With r²SCAN, we obtain for HfNb$_{3}$N$_{6}$ [No. 11] a density of 8.23 g cm⁻³, an E$_{hull}$ (compound itself excluded from the hull) of 43 meV/atom, a cohesive energy (E$_{coh}$) of 6.69 eV per atom and a density of states at the Fermi energy of 0.23 per eV per atom.

With the study of adsorption in HSE06 (starting from r2SCAN's structures), we obtain for a (112)-oriented MgPd$_{5}$Te surface [No. 123] a C adsorption energy (HSE06) of 2.809 eV.

Calculations on a (131)-oriented NbCoB$_{3}$ surface [No. 63] with r²SCAN (remark: on (131), C next to Nb, H to B and Nb) yield a r2SCAN E$_{act}$ for CH$_{4}$_ads dissociation of 0.97 eV, a dissociative adsorption barrier of gas-phase CH$_{4}$ (r2SCAN) of 0.807 eV and a transition-state energy E$_{TS}$ for dissociative adsorption of CH$_{4}$ (r²SCAN) of 0.81 eV.

With GGA-PBEsol, we obtain for A15 V3As [Pm-3n] a density of 7.42 g cm⁻³, an E$_{hull}$ (compound itself excluded from the hull) of -160 meV/atom and a density of states at the Fermi energy of 0.43 per eV per atom.

With r²SCAN, we obtain for Gd$_{4}$SiI$_{5}$ [No. 12] a density of 6.14 g cm⁻³, an E$_{hull}$ (compound itself excluded from the hull) of 0 meV/atom, a cohesive energy (E$_{coh}$) of 4.07 eV per atom and a density of states at the Fermi energy of 0.29 per eV per atom.

With r2SCAN+rVV10, we obtain for a (110)-oriented surface of NdCu4Ag [F-43m, cubic] a work function of 3.80 eV.

With r2SCAN+rVV10, we obtain for Ag$_{2}$ZnGeTe$_{3}$Se [No. 8] a heat of formation of -0.19 eV per atom.

Calculations on La2Cu2Ag [Cmmm] with r²SCAN yield a shear modulus μ of 17 GPa and an E of 47 GPa.